Computed values

According to B3LYP-D4/C-PCM, the second transition state in the aqueous oxidation of the Ge-Ge bond of Ge(GeH3)2(OH)-GeH3 (a cluster model of germanium) by H2O2 with NH3 (3 further explicit waters, etchant at 1 mol/L, its parts already together, multistep oxidation; at this point: Ge-O forms, Ge-Ge breaks, O-O breaks and H transfer) has a Ge-Ge distance (bond to the leaving group) of 2.621 Å and a magnitude of the imaginary frequency of 452 cm-1.
At the B3LYP-D4/C-PCM level, the second transition state in the aqueous cleavage of the Ge-Ge bond of Ge(SiH3)2(OH)-GeH3 (a cluster model of SiGe) by HF2⁻ (3 further explicit waters, etchant at 1 mol/L, direct path with no adduct; at this point: H transfer) shows a Ge-Ge distance (bond to the leaving group) of 3.989 Å and a magnitude of the imaginary frequency of 986 cm-1.